DFT results

[PBEsol] intermetallic Ru7Co (P4/mmm): volume = 13.0 Å³ per atom
[PBEsol] intermetallic Pd3Cu (Pmmm): volume = 13.9 Å³ per atom
[EAM (force field)] intermetallic Co2AgCu (R3m), +1% biaxial strain in the (0001) plane: volume = 13.3 Å³ per atom
[MACE-MPA-0 (machine-learned potential)] intermetallic Ag3CuAu8 (C222): volume = 20.3 Å³ per atom
[PET-OMat-S (machine-learned potential)] Pb2Hg2S3Se (P3m1), at 1.5 GPa: volume = 31.1 Å³ per atom
[PBE+D3(BJ)] TaWMo2S8 (P-6m2): volume = 17.7 Å³ per atom
[PBEsol] Ni2Cu2N (nickel copper nitride) (P4/mmm), +0.8% uniaxial strain along [110]: volume = 10.4 Å³ per atom
[PBEsol] intermetallic PtAu (Imma): volume = 16.0 Å³ per atom